Calculations on the gas-phase reaction NbF5(NH3) → NbF5 + NH3 with a collision-limit estimate on CCSD(T)//PBE0-D3(BJ) (remark: not checked against measurements) yield a log10 of the upper-bound first-order rate constant (s⁻¹) in the high-pressure limit at 200 °C of 3.8, a log10 of the upper-bound first-order rate constant (s⁻¹) in the high-pressure limit at 300 °C of 6.1 and a log10 of the upper-bound first-order rate constant (s⁻¹) in the high-pressure limit at 400 °C of 7.6. With r²SCAN on HSE06 geometries, we obtain for Sn on Al's site in wurtzite AlN (P63mc) (charge 0, spin 1/2, about Cs symmetry, nucleus: N with 4 Al at 1.89 to 1.90 Å, 3.49 Å from the atom with the most spin) (remark: this charge is never the stable one) a ¹⁴N NQCC of -0.08 MHz and a N↑ − N↓ in the atom's Voronoi cell of 0.015 electrons. With PBE0-D3(BJ) on r²SCAN+rVV10 geometries, we obtain for the reaction Ta-O + HCl → Ta-Cl + H-O of one molecule with one Ta-O bond in amorphous Ta<sub>2</sub>O<sub>5</sub> network (for one representative 1.87 Å Ta–O bond, attacked Ta coordinated by 6 O, leaving O by 2 Ta, Ta–O–Ta angle 135°) (remark: a learned potential made the glass; the molecule splits at another bond first; the attacked bond doesn't fully break) a calculated band gap E<sub>g</sub> of the simulation cell (Γ point, product) of 5.14 eV. Calculations on an O atom (bonded to 1 In and 2 Ga at 1.83 to 2.05 Å) in amorphous In-Ga oxide (In:Ga = 1:1) (defect-free, quenched sample 8) with r²SCAN with semicore states (remark: such values missed their lab check; a learned potential made the glass) yield an electric quadrupole coupling constant C_Q of the O-17 nucleus of 4.51 MHz. With r2SCAN, we obtain for an ordered alloy with N substituting for 1 of 8 P atoms in InP (F-43m) (neutral In<sub>8</sub>P<sub>7</sub>N supercell, space group F-43m, uniaxial tension along [111], all other stress components relaxed) (remark: past the peak, where the crystal may have given way) a tensile Cauchy stress σ at a strain of 10.3% of 7.21 GPa. With rev-vdW-DF2, we obtain for the reaction Ru(cymene)(chd)* → Ru(chd)* + cymene* on Ru(0001) precovered with 5.0 H per nm² (1.59 nm² cell, chd: 1,3-cyclohexadiene, cymene: p-cymene) (remark: this method missed its lab check on clean surfaces' barriers; the search may have missed a lower arrangement of the layer; the clean surface's value is doubtful; DFT didn't follow the whole path) a transition-state energy relative to that on the clean surface, both referenced to the gas phase of 0.08 eV. Calculations on Ge-H oxidation of Ge(GeH<sub>3</sub>)F<sub>2</sub>-H (Ge cluster model) by CH3COOOH(aq) (3 extra explicit H2O, [etchant] = 1 M, one-step oxidation, not the lowest path found) with ωB97M-V/C-PCM//B3LYP-D4 (remark: this method missed its lab check; probably too high, as this functional overestimates saddles with a long O-O bond; ωB97M-V's barriers for Ge and SiGe are far above those from measured etch rates) yield a Δ‡G at 25 °C (greatest increase from the reactants or any preceding local minimum) of 142.9 kJ/mol. With ωB97X-D3(BJ), we obtain for the gas-phase conversion of WBr5 to W(SiCl3)Br4 via silylation by SiHCl3 with release of HBr a length of the reacting W–Br bond in the first reactant of 2.39 Å, a Mayer bond order of the first reactant's reacting tungsten–bromine bond of 1.20, a W partial charge in the first reactant (Hirshfeld scheme) of 0.39 e, a r(H-Si) for the reacting bond of reactant 2 of 1.47 Å and a Mayer bond order (MBO) of the reactive H–Si bond in the second reactant of 0.94. Calculations on the third intermediate in the aqueous cleavage of the Si-N bond of Si(NHSiH3)(NH2)2-NH2 (a cluster model of silicon nitride) by HF with HCl (3 further explicit waters, etchant at 1 mol/L, its parts already together, associative path; at this point: adduct) with ωB97M-V/SMD//B3LYP-D4 yield a Wiberg bond order (WBO) of the silicon–nitrogen bond to the leaving group of 0.86, a net atomic charge of the silicon centre from intrinsic atomic orbitals of 1.74 e, an intrinsic atomic orbital (IAO) charge of the departing nitrogen of -1.03 e and a WBI(Si–O, new bond) of 0.69. With r²SCAN molecular dynamics, we obtain for the W PKA in WS<sub>2</sub> (2H stacking, CN = 6 (S), 150-atom cell, 0 K, cell parameters from r2SCAN+rVV10, launched about 3° from a bond line but away from the bonded atom, 42° off the nearest bond, 47° to c, miss distance 1.3 Å from the S atom 3.8 Å in front, one MD trajectory, 20.6 eV PKA) an excess potential energy over the defect-free crystal at t = 93.05 fs of 14.45 eV, an excess potential energy over the defect-free crystal at t = 142.19 fs of 14.38 eV, an excess potential energy over the defect-free crystal at t = 209.08 fs of 15.74 eV, an excess potential energy over the defect-free crystal at t = 316.09 fs of 14.90 eV, an excess potential energy over the defect-free crystal at t = 470.03 fs of 14.45 eV and an excess potential energy over the defect-free crystal at t = 708.54 fs of 12.65 eV. With r²SCAN molecular dynamics, we obtain for the recoil ejection of GeCl from the surface of Cl/Ge(100) at a coverage of 6.3 nm⁻² (substrate initially bare with p(2×2) buckled dimers) (GeCl group with 3 Ge–Ge bonds to the solid and its Ge at 2.03 Å below the outermost atom, launched as a whole with 6.591 eV along the outward normal, 1.28 nm² surface cell, T = 0 K, single trajectory) a GeCl kinetic energy perpendicular to the surface at 15.8 fs of 5.78 eV, a GeCl kinetic energy perpendicular to the surface at 32.64 fs of 4.13 eV, a GeCl kinetic energy perpendicular to the surface at 51.77 fs of 2.90 eV, a GeCl kinetic energy perpendicular to the surface at 78.95 fs of 2.25 eV, a GeCl kinetic energy perpendicular to the surface at 105.03 fs of 1.83 eV and a GeCl kinetic energy perpendicular to the surface at 131.23 fs of 1.45 eV. With rev-vdW-DF2, we obtain for the reaction Si2H6* → 2 SiH3* on Si-terminated NbSi2(10-12) precovered with 3.9 N(CH3)2 per nm² (1.53 nm² cell) (remark: this method missed its lab check on clean surfaces' barriers; the layer rearranges into a higher form than its reference, and a lower one may exist; an earlier saddle may be higher) an E<sub>a</sub>,rev (from separately adsorbed products) of 0.83 eV and a transition-state energy relative to the gas-phase reactant of -0.18 eV.